Calculated properties

Crystal, Case, Theory, Remark, Adsorption energy E_ads (negative = exothermic) [eV]
"butanal adsorbed on Si(100)-(2×1), with one H on each dimer atom", molecularly adsorbed at 0.85 per nm², RPBE-D3//r2SCAN+rVV10, "not checked against measurements; at best metastable, as a reacted form is lower in r2SCAN+rVV10", -0.29
Hf(OEt)4 adsorbed on α-cristobalite SiO2(101) with 4.9 single silanols per nm², "coverage 0.61 per nm², intact", RPBE-D3//r2SCAN+rVV10, "the same calculation in r2SCAN+rVV10 missed its lab check; counts from the monomer, though the vapour can be largely dimers; at best metastable, as a reacted form is lower in r2SCAN+rVV10", -1.24
"MeNH2 adsorbed on fluorinated α-Al2O3(0001), with 15.3 bridging F per nm²", "coverage 0.73 per nm², intact", RPA+rSE@PBEsol//r2SCAN+rVV10, not checked against measurements, -0.25
"SiMe3(OMe) adsorbed on Ru(0001), with a full layer of H in fcc hollows", molecularly adsorbed at 0.99 per nm², r2SCAN+rVV10, not checked against measurements, -0.53